{"formula": "Ba8PtAu2", "sg": "C2/m", "case": "gold-197 Mössbauer spectra", "xc": "r²SCAN", "quadrupole splitting ΔE_Q of Au [mm/s]": -0.80, "electric field gradient (EFG) V_zz at gold nuclei [×10²¹ V/m²]": -7.34, "EFG asymmetry parameter η at the Au site": 0.41}
{"formula": "BaCeAuTeSe2", "sg": "Cmcm", "case": "gold-197 Mössbauer spectra", "xc": "r2SCAN+rVV10", "quadrupole splitting ΔE_Q of Au [mm/s]": 0.68, "electric field gradient (EFG) V_zz at gold nuclei [×10²¹ V/m²]": 5.67, "EFG asymmetry parameter η at the Au site": 0.89}
{"formula": "MgIrZn", "sg": "Imma", "case": "iridium-193 Mössbauer spectra", "xc": "r²SCAN", "quadrupole splitting ΔE_Q of Ir [mm/s]": -6.13, "electric field gradient (EFG) V_zz at iridium nuclei [×10²¹ V/m²]": -39.2, "EFG asymmetry parameter η at the Ir site": 0.30}
{"formula": "BaSr3Ir", "sg": "P21", "case": "193Ir Mössbauer spectrum", "xc": "r2SCAN+rVV10", "quadrupole splitting ΔE_Q of Ir [mm/s]": 1.44, "electric field gradient (EFG) V_zz at iridium nuclei [×10²¹ V/m²]": 8.67, "EFG asymmetry parameter η at the Ir site": 0.67}
{"formula": "Ca2AuZn3Al4", "sg": "P-4m2", "case": "gold-197 Mössbauer spectra", "xc": "r²SCAN", "quadrupole splitting ΔE_Q of Au [mm/s]": -0.91, "electric field gradient (EFG) V_zz at gold nuclei [×10²¹ V/m²]": -8.54, "EFG asymmetry parameter η at the Au site": 0.00}
{"formula": "Ir2Zn3Ga", "sg": "C2/c", "case": "iridium-193 Mössbauer spectra", "xc": "r²SCAN", "quadrupole splitting ΔE_Q of Ir [mm/s]": -5.47, "electric field gradient (EFG) V_zz at iridium nuclei [×10²¹ V/m²]": -35.4, "EFG asymmetry parameter η at the Ir site": 0.07}
{"formula": "Cu4Au", "sg": "Immm", "case": "197Au Mössbauer spectrum", "xc": "r²SCAN", "quadrupole splitting ΔE_Q of Au [mm/s]": 1.47, "electric field gradient (EFG) V_zz at gold nuclei [×10²¹ V/m²]": 12.0, "EFG asymmetry parameter η at the Au site": 0.99}
{"formula": "Ca2Co2RhIr2B4", "sg": "Fmmm", "case": "iridium-193 Mössbauer spectra", "xc": "r²SCAN", "quadrupole splitting ΔE_Q of Ir [mm/s]": 3.72, "electric field gradient (EFG) V_zz at iridium nuclei [×10²¹ V/m²]": 24.0, "EFG asymmetry parameter η at the Ir site": 0.17}
{"formula": "Ir2Se3", "sg": "R-3c", "case": "193Ir Mössbauer spectrum", "xc": "r²SCAN", "quadrupole splitting ΔE_Q of Ir [mm/s]": 0.57, "electric field gradient (EFG) V_zz at iridium nuclei [×10²¹ V/m²]": 3.67, "EFG asymmetry parameter η at the Ir site": 0.00}
{"formula": "CoIr4Ga3", "sg": "I4/mmm", "case": "iridium-193 Mössbauer spectra", "xc": "r²SCAN", "quadrupole splitting ΔE_Q of Ir [mm/s]": 0.60, "electric field gradient (EFG) V_zz at iridium nuclei [×10²¹ V/m²]": 3.72, "EFG asymmetry parameter η at the Ir site": 0.53}
{"formula": "Ti4IrAl", "sg": "C2/m", "case": "iridium-193 Mössbauer spectra", "xc": "r²SCAN", "quadrupole splitting ΔE_Q of Ir [mm/s]": 2.22, "electric field gradient (EFG) V_zz at iridium nuclei [×10²¹ V/m²]": 12.8, "EFG asymmetry parameter η at the Ir site": 0.90}
{"formula": "BaAu4Ge12", "sg": "Im-3", "case": "gold-197 Mössbauer spectra", "xc": "r²SCAN", "quadrupole splitting ΔE_Q of Au [mm/s]": 1.12, "electric field gradient (EFG) V_zz at gold nuclei [×10²¹ V/m²]": 10.5, "EFG asymmetry parameter η at the Au site": 0.00}
{"formula": "LaIrCuZn", "sg": "R3m", "case": "iridium-193 Mössbauer spectra", "xc": "r²SCAN", "quadrupole splitting ΔE_Q of Ir [mm/s]": 3.97, "electric field gradient (EFG) V_zz at iridium nuclei [×10²¹ V/m²]": 25.8, "EFG asymmetry parameter η at the Ir site": 0.00}
{"formula": "Mg4RhIrSn2", "sg": "P-6m2", "case": "iridium-193 Mössbauer spectra", "xc": "r²SCAN", "quadrupole splitting ΔE_Q of Ir [mm/s]": -0.77, "electric field gradient (EFG) V_zz at iridium nuclei [×10²¹ V/m²]": -4.96, "EFG asymmetry parameter η at the Ir site": 0.00}
{"formula": "LaIrPdSn2", "sg": "P4/nmm", "case": "193Ir Mössbauer spectrum", "xc": "r²SCAN", "quadrupole splitting ΔE_Q of Ir [mm/s]": -0.80, "electric field gradient (EFG) V_zz at iridium nuclei [×10²¹ V/m²]": -5.18, "EFG asymmetry parameter η at the Ir site": 0.00}
{"formula": "ZrPd6Au2", "sg": "P42/mnm", "case": "gold-197 Mössbauer spectra", "xc": "r²SCAN", "quadrupole splitting ΔE_Q of Au [mm/s]": -1.17, "electric field gradient (EFG) V_zz at gold nuclei [×10²¹ V/m²]": -11.0, "EFG asymmetry parameter η at the Au site": 0.01}
{"formula": "BaIrO3", "sg": "P63mc", "case": "193Ir Mössbauer spectrum", "xc": "r²SCAN", "quadrupole splitting ΔE_Q of Ir [mm/s]": 4.04, "electric field gradient (EFG) V_zz at iridium nuclei [×10²¹ V/m²]": 26.2, "EFG asymmetry parameter η at the Ir site": 0.00}
{"formula": "Y3Mg3AuZn2", "sg": "P-62m", "case": "gold-197 Mössbauer spectra", "xc": "r²SCAN", "quadrupole splitting ΔE_Q of Au [mm/s]": 0.64, "electric field gradient (EFG) V_zz at gold nuclei [×10²¹ V/m²]": 6.06, "EFG asymmetry parameter η at the Au site": 0.00}
{"formula": "YAu2Zn", "sg": "R-3m", "case": "gold-197 Mössbauer spectra", "xc": "r²SCAN", "quadrupole splitting ΔE_Q of Au [mm/s]": 1.66, "electric field gradient (EFG) V_zz at gold nuclei [×10²¹ V/m²]": 15.6, "EFG asymmetry parameter η at the Au site": 0.00}
{"formula": "La2PdAu", "sg": "P21/m", "case": "197Au Mössbauer spectrum", "xc": "r²SCAN", "quadrupole splitting ΔE_Q of Au [mm/s]": 1.88, "electric field gradient (EFG) V_zz at gold nuclei [×10²¹ V/m²]": 17.7, "EFG asymmetry parameter η at the Au site": 0.06}
{"formula": "Ba8IrPtAu2", "sg": "P2/m", "case": "gold-197 Mössbauer spectra", "xc": "r²SCAN", "quadrupole splitting ΔE_Q of Au [mm/s]": 0.94, "electric field gradient (EFG) V_zz at gold nuclei [×10²¹ V/m²]": 8.41, "EFG asymmetry parameter η at the Au site": 0.55}
{"formula": "Ca2IrSi", "sg": "Amm2", "case": "193Ir Mössbauer spectrum", "xc": "r²SCAN", "quadrupole splitting ΔE_Q of Ir [mm/s]": -2.82, "electric field gradient (EFG) V_zz at iridium nuclei [×10²¹ V/m²]": -18.2, "EFG asymmetry parameter η at the Ir site": 0.07}
{"formula": "La4IrSb", "sg": "P21/m", "case": "iridium-193 Mössbauer spectra", "xc": "r²SCAN", "quadrupole splitting ΔE_Q of Ir [mm/s]": 3.31, "electric field gradient (EFG) V_zz at iridium nuclei [×10²¹ V/m²]": 19.3, "EFG asymmetry parameter η at the Ir site": 0.85}
{"formula": "SrAuIn4", "sg": "Pmma", "case": "gold-197 Mössbauer spectra", "xc": "r²SCAN", "quadrupole splitting ΔE_Q of Au [mm/s]": 1.96, "electric field gradient (EFG) V_zz at gold nuclei [×10²¹ V/m²]": 17.5, "EFG asymmetry parameter η at the Au site": 0.59}
{"formula": "SrIrCu2", "sg": "R-3m", "case": "iridium-193 Mössbauer spectra", "xc": "r²SCAN", "quadrupole splitting ΔE_Q of Ir [mm/s]": 2.24, "electric field gradient (EFG) V_zz at iridium nuclei [×10²¹ V/m²]": 14.5, "EFG asymmetry parameter η at the Ir site": 0.00}
{"formula": "CuAg4Au4", "sg": "I4/mmm", "case": "gold-197 Mössbauer spectra", "xc": "r²SCAN", "quadrupole splitting ΔE_Q of Au [mm/s]": 0.41, "electric field gradient (EFG) V_zz at gold nuclei [×10²¹ V/m²]": 3.91, "EFG asymmetry parameter η at the Au site": 0.07}
{"formula": "Na2AuNpO6", "sg": "C2/m", "case": "gold-197 Mössbauer spectra", "xc": "r²SCAN", "quadrupole splitting ΔE_Q of Au [mm/s]": 1.47, "electric field gradient (EFG) V_zz at gold nuclei [×10²¹ V/m²]": 13.7, "EFG asymmetry parameter η at the Au site": 0.29}
{"formula": "Sc2Mg2Ag2AuIn", "sg": "P-4m2", "case": "gold-197 Mössbauer spectra", "xc": "r²SCAN", "quadrupole splitting ΔE_Q of Au [mm/s]": -0.08, "electric field gradient (EFG) V_zz at gold nuclei [×10²¹ V/m²]": -0.74, "EFG asymmetry parameter η at the Au site": 0.00}
{"formula": "Sr3IrGa3", "sg": "C2/m", "case": "iridium-193 Mössbauer spectra", "xc": "r²SCAN", "quadrupole splitting ΔE_Q of Ir [mm/s]": -2.17, "electric field gradient (EFG) V_zz at iridium nuclei [×10²¹ V/m²]": -12.8, "EFG asymmetry parameter η at the Ir site": 0.79}
{"formula": "AuPaCl6", "sg": "P-1", "case": "gold-197 Mössbauer spectra", "xc": "r2SCAN+rVV10", "quadrupole splitting ΔE_Q of Au [mm/s]": -3.72, "electric field gradient (EFG) V_zz at gold nuclei [×10²¹ V/m²]": -34.3, "EFG asymmetry parameter η at the Au site": 0.38}
{"formula": "La3Ir2", "sg": "R-3c", "case": "iridium-193 Mössbauer spectra", "xc": "r²SCAN", "quadrupole splitting ΔE_Q of Ir [mm/s]": -1.73, "electric field gradient (EFG) V_zz at iridium nuclei [×10²¹ V/m²]": -11.2, "EFG asymmetry parameter η at the Ir site": 0.00}
{"formula": "Zr2AuZn2", "sg": "P4/mbm", "case": "gold-197 Mössbauer spectra", "xc": "r²SCAN", "quadrupole splitting ΔE_Q of Au [mm/s]": 1.70, "electric field gradient (EFG) V_zz at gold nuclei [×10²¹ V/m²]": 16.0, "EFG asymmetry parameter η at the Au site": 0.00}